DFT results

Compound; Case; Method; Si-F separation at the saddle point (bond formed in the reaction) [Å]; C-C distance at the transition state (a bond that the reaction forms) [Å]; Fluorine-carbon distance in the transition-state geometry, for the bond that breaks [Å]; Silicon-carbon distance in the transition-state geometry, for the bond that breaks [Å]; ν_imag of the transition state (lower bound) [cm⁻¹]
hydroxylated α-cristobalite SiO₂(101) surface with a single-silanol density of 4.9 OH/nm²; "etch step (*CH2)(*O)2SiF + CH3F(g) → (*O)2SiF2 + *CH2(CH3) (CH3F breaking the Si-C back bond; CH2 in place of one of the site's O neighbours), A = 1.63 nm² per surface cell"; r2SCAN+rVV10; 1.82; 2.75; 2.15; 1.89; 478